First-principles data

Within r²SCAN with a full core hole, an O atom (neighbours In at 2.03 Å (which has 6 O), In at 2.04 Å (5 O), In at 2.10 Å (5 O)) in amorphous In-Zn oxide (In:Zn = 5:1) (defect-free, quenched sample 3, 1 eV broadening, energy scale calibrated to ZnO's measured peak) (remark: such values missed their lab check; a learned potential made the glass) is found to have an O K-edge absorption onset at a cross section of 0.25 Mb of 531.49 eV, an O K-edge XAS centroid (528–548 eV) of 538.47 eV, an O K-edge XAS peak position (1st of 3 peaks) of 536.2 eV, a position of the 2nd of 3 oxygen K-edge absorption peaks of 537.7 eV and an E_peak (O K-edge absorption, peak 3 of 3) of 546.6 eV.
An ordered monolayer of the amine C8H19N (R-NH2 → RNH2*, R = octyl) on bare MgO(100) (3.25 molecules per nm², 2 per cell) was studied in optB88-vdW on rev-vdW-DF2 geometries (remark: not checked against measurements), where its monolayer formation energy per molecule from the uncoated substrate and the vapor (negative values favorable) equals -1.51 eV.
Within transition-state theory on PBEsol with r²SCAN+rVV10's prefactor, a single Pt adatom on Cu(110) under 1.5% of biaxial tension (remark: not checked against measurements) is found to have a hopping rate per path in the easiest direction at 25 °C of 4300 s⁻¹, a hopping rate per path in the easiest direction at 100 °C of 230000 s⁻¹, a hopping rate per path in the easiest direction at 250 °C of 2.2e+07 s⁻¹ and a hopping rate per path in the easiest direction at 400 °C of 2.7e+08 s⁻¹.
An O atom (bonded to 2 In and 1 Ga; to 2 In and 2 Ga without the defect; 2.88 Å from the defect) at interstitial H (charge -1; as a hydroxyl; nearest metals Ga at 2.4 Å, Ga at 2.5 Å, Ga at 2.5 Å, In at 2.9 Å and Ga at 3.2 Å) in amorphous InGaO_x (In/Ga = 1/2) was studied in LAK on r²SCAN geometries (remark: such values missed their lab check; a learned potential made the glass; metals trap two of the electrons, and in HSE06 such forms are almost never as stable as charge +1; the sign means little, as η is near 1), where its C_Q(¹⁷O) equals -3.82 MHz.
Within transition-state theory with Eckart tunneling on CCSD(T)//ωB97X-D3(BJ), the gas-phase abstraction VCl4 + CH3 → VCl3 + CH3Cl (remark: not checked against measurements; a large T1 diagnostic; its basis overbinds saddles with such heavy atoms, so the barrier is probably too low) is found to have a log10 k at 100 °C (high-pressure limit, k in cm³ molecule⁻¹ s⁻¹) of -14.1, a log10 k at 200 °C (high-pressure limit, k in cm³ molecule⁻¹ s⁻¹) of -13.6, a log10 k at 300 °C (high-pressure limit, k in cm³ molecule⁻¹ s⁻¹) of -13.3 and a log10 k at 400 °C (high-pressure limit, k in cm³ molecule⁻¹ s⁻¹) of -13.0.
Within hybrid DFT (HSE06), an H interstitial near the interface of fully strained Al₀.₂₅Ga₀.₇₅As on GaAs(001) (5.7 Å into the GaAs from interface 1, bonded to 1 As + 1 Ga at charge +1, bonded to 1 Ga at charge -1) (remark: one site in one model; a metastable level; this method missed its lab check) is found to have an E(+1/0) − E_V, with E_V of GaAs of 1.24 eV, an E_C − E_t (+1/0, GaAs) of 0.01 eV, an E(+1/0) − E_V, with E_V of Al₀.₂₅Ga₀.₇₅As of 1.38 eV and an E_C − E_t (+1/0, Al₀.₂₅Ga₀.₇₅As) of 0.19 eV.
Within HISS, Sn on Ga's site next to interstitial H in wurtzite GaN (space group P63mc) (net spin 0 μB at charge +2 and 1 μB at charge +1, in a metastable form at charge +2) (remark: one charge is never the lowest (negative U); the pair isn't bound at some charges; this method missed its lab check) is found to have a trap level E_t − E_v (2+/1+) of 2.83 eV and a trap depth E_c − E_t (2+/1+) of 1.23 eV.
A Zn atom (bonded to 4 O at 1.93 to 2.08 Å) in amorphous InZnO_x (In/Zn = 1/5) (defect-free, quenched sample 6) was studied in HSE06 on r²SCAN geometries (remark: such values missed their lab check; a learned potential made the glass), where its ⁶⁷Zn quadrupole coupling constant (C_Q) equals 31.3 MHz.
Within HSE06 on r²SCAN geometries, Ge_Zn-doped MgZnO₂ (Pmc21) at 6.25% site fraction, 1.3×10²¹ Ge/cm³ (ordered alloy, periodic array of neutral dopants, at the undoped r2SCAN lattice, site symmetry m, no spin-orbit coupling) (remark: not checked against measurements; another form is close in energy, and other methods may prefer it) is found to have a computed HOMO–LUMO gap of the doped supercell over the sampled k-points of 2.288 eV.
Within transition-state theory on RPBE with PBEsol's prefactor, a single Ti adatom on the W(211) surface (remark: the same calculation in r2SCAN+rVV10 missed its lab check on barriers) is found to have a hopping rate per path in the easiest direction at 25 °C of 4700 s⁻¹, a hopping rate per path in the easiest direction at 100 °C of 290000 s⁻¹, a hopping rate per path in the easiest direction at 250 °C of 3.2e+07 s⁻¹ and a hopping rate per path in the easiest direction at 400 °C of 4.3e+08 s⁻¹.
The reaction Ga(Me2amd)2* + F* → Ga vacancy + GaF(Me2amd)2(g) (Me2amd = N,N'-dimethylacetamidinate) at a top Ga atom (originally bonded to 5 F) on amorphous-state GaF₃ (1.39 nm² cell) was studied in ωB97M-V//r²SCAN+rVV10 (remark: not checked against measurements; one site of one small amorphous model), where its desorption energy of the volatile etch product equals 3.76 eV.
Within r²SCAN+rVV10//rev-vdW-DF2, a SiH₃SiH₂ adsorbate on Si-terminated TaSi₂(101̄2) bearing 6.5 I atoms nm⁻² (1.53 nm² cell) (remark: the same calculation in rev-vdW-DF2 missed its lab check on clean surfaces; the surface itself rearranges; an adsorbed state may be short-lived; the search may have missed a lower arrangement of the layer; the clean surface was searched harder than the layer) is found to have a change in E_ads with respect to the pristine surface (positive = less strongly bound) of 2.25 eV.
Within DD-PBE0 on HSE06 geometries, an Al-for-Si substitution adjacent to an Al-for-Si substitution in 3C-silicon carbide (space group F4̄3m, No. 216) (3C polytype, charge -1, spin 1/2, about C2v symmetry, nucleus: C with 3 Si at 1.85 to 1.87 Å and 1 Al at 2.01 Å, 3.13 Å from the atom with the most spin, mean of 2 alike) is found to have a carbon-13 contact hyperfine coupling of 16.9 MHz, a dipolar part of the ¹³C hyperfine interaction, (A∥ − A_iso)/2 of 12.1 MHz and a spin-up minus spin-down electron count in the atom's Voronoi cell of 0.117 electrons.
The reaction SiCl3* → SiCl2* + Cl* (decomposition of an adsorbed fragment; the group's Cl moves to a surface Si atom that is two bonds from its site, and its Si atom bonds to a surface Si atom that is bonded to its site) at two neighbouring rebonded atoms at a step's foot (Si-SiCl3 and Si-Cl) on otherwise bare Si(001)-2×1 surface with rebonded SB-type steps (4.73 nm² cell) was studied in transition-state theory on HSE06-D3(BJ)//r²SCAN+rVV10 (remark: r2SCAN+rVV10 missed its lab check on barriers; a bare dimer is flat rather than buckled in some state; its electronic state is in doubt; the steps were kept buckled, though a level form with spins is lower in some methods), where its base-10 logarithm of the barrier-crossing rate constant in s⁻¹ at 400 °C equals 7.0, its base-10 logarithm of the barrier-crossing rate constant in s⁻¹ at 600 °C equals 8.4, its base-10 logarithm of the barrier-crossing rate constant in s⁻¹ at 800 °C equals 9.3 and its base-10 logarithm of the barrier-crossing rate constant in s⁻¹ at 1000 °C equals 9.9.
An O atom (bonded to 3 Ga; 3.01 Å from the defect) at an O vacancy (charge +2; the missing O was bonded to 3 Ga; nearest metals Ga at 1.8 Å, Ga at 2.4 Å, Ga at 2.6 Å, Ga at 2.9 Å and Ga at 3.3 Å) in amorphous GaZnO_x (Ga/Zn = 5/1) was studied in DFT (r2SCAN) (remark: such values missed their lab check; a learned potential made the glass; includes a lasting rearrangement of the glass), where its C_Q(¹⁷O) equals 6.95 MHz and its η (EFG) equals 0.34.
Within PBEsol on rescaled r²SCAN geometries, AlSc (space group Pm3̄m, No. 221) (remark: not checked against measurements) is found to have a bulk ballistic conductance per unit area along [11̄0] at room temperature of 0.381 ×10¹⁵ S/m².